DFT results

[LDA] Co₅Al₃ (space group Cmmm, orthorhombic) (remark: doubtful: it includes the strain energy of another functional's geometry): formation energy = -0.4 eV/atom
[rSCAN] HfVO₄ (space group Pmc2₁, orthorhombic) (remark: doubtful: it includes the strain energy of another functional's geometry): formation energy = -3.1 eV/atom
[r2SCAN+D3(BJ)] AgP₂F₁₂ (space group P1̄, triclinic): formation energy = -2.5 eV/atom
[r²SCAN] Pd₄Au₃Sn₂ (space group C2/m, monoclinic): formation energy = -0.3 eV/atom
[r²SCAN] FePt₂Zn (space group P4/mmm, tetragonal): formation energy = -0.5 eV/atom
[PET-OMat-S (machine-learned potential)] NbWSSe3 (space group Pmn21) (remark: doubtful: it includes the strain energy of another functional's geometry): formation energy = -0.8 eV/atom
[LDA] Ga₃BiSb₂Se₆Te₃ (space group P31m, trigonal) (remark: doubtful: it includes the strain energy of another functional's geometry): formation energy = -0.3 eV/atom
[HSE] Sn5SiGe4 (space group Cm) (remark: doubtful: it includes the strain energy of another functional's geometry): formation energy = 0.1 eV/atom
[HSE] Y₅PtSe₄ (space group I4/mmm, tetragonal) (remark: doubtful: it includes the strain energy of another functional's geometry): formation energy = -1.9 eV/atom
[r²SCAN] TiVNi2Ge4 (space group I4/mmm): formation energy = -0.2 eV/atom
[SevenNet-l3i5 (machine-learned potential)] Rh₄Cu₃NiAl₄ (space group Amm2, orthorhombic): formation energy = -0.3 eV/atom
[HSE] SrCuO₆I (space group P312, trigonal) (remark: doubtful: it includes the strain energy of another functional's geometry): formation energy = -1.1 eV/atom
[LDA] Bi₅SbTe₉ (space group Cm, monoclinic) (remark: doubtful: it includes the strain energy of another functional's geometry): formation energy = -0.2 eV/atom
[r2SCAN+SOC] Ag2SnSe2Te (space group Cmc21) (remark: doubtful: it includes the strain energy of another functional's geometry): formation energy = -0.2 eV/atom
[GGA-PBEsol] W₂MoCrN₄ (space group P6̄m2, hexagonal): formation energy = -0.5 eV/atom
[PET-MAD-S 1.6 (machine-learned potential)] In3Se4 (space group Fd-3m): formation energy = -0.6 eV/atom
[HSE] SnPtO₄ (space group Cmmm, orthorhombic) (remark: doubtful: it includes the strain energy of another functional's geometry): formation energy = -1.1 eV/atom
[optB86b-vdW] SrCaZr₂N₄ (space group Imma, orthorhombic) (remark: doubtful: it includes the strain energy of another functional's geometry): formation energy = -1.4 eV/atom
[LDA] Hf₄IrAuSi₄ (space group P4/m, tetragonal) (remark: doubtful: it includes the strain energy of another functional's geometry): formation energy = -0.9 eV/atom
[r²SCAN] ordered Zr₂.₅Ti₀.₅Zn₂ (space group P4/mmm, tetragonal): formation energy = -0.2 eV/atom
[GGA-PBEsol] Zr₆CO₂ (space group P3̄1m, trigonal): formation energy = -1.5 eV/atom
[rMS-RPBEl] 3R-calcium digermanide (remark: doubtful: it includes the strain energy of another functional's geometry): formation energy = -0.5 eV/atom
[PET-OMat-S (machine-learned potential)] SnGe6SeS4Te2 (space group Imm2): formation energy = -0.2 eV/atom
[r²SCAN] SrCuPtGe₂ (space group I4̄m2, tetragonal): formation energy = -0.6 eV/atom
[MACE-MPA-0 (machine-learned potential)] rhombohedral perovskite lanthanum gallate: formation energy = -2.8 eV/atom
[GGA-PBEsol] HfTi₄MoN₆ (space group C2/m, monoclinic): formation energy = -1.7 eV/atom
[GGA-PBEsol] PtCuAl (space group P3̄m1, trigonal): formation energy = -0.6 eV/atom
[MACE-MPA-0 (machine-learned potential)] CoCu₄NiAl₆ (space group P2/m, monoclinic): formation energy = -0.3 eV/atom
[PET-OMat-S (machine-learned potential)] Ti₆SnGePt (space group P6̄, hexagonal): formation energy = -0.5 eV/atom
[PET-OMat-S (machine-learned potential)] GaAl₄P₄As (space group Imm2, orthorhombic): formation energy = -0.6 eV/atom
[PET-OMat-S (machine-learned potential)] AuSn2Sb (space group R-3m): formation energy = -0.1 eV/atom
[r²SCAN] Sn₂GeSe₆ (space group C2/m, monoclinic) (remark: doubtful: it includes the strain energy of another functional's geometry): formation energy = -0.3 eV/atom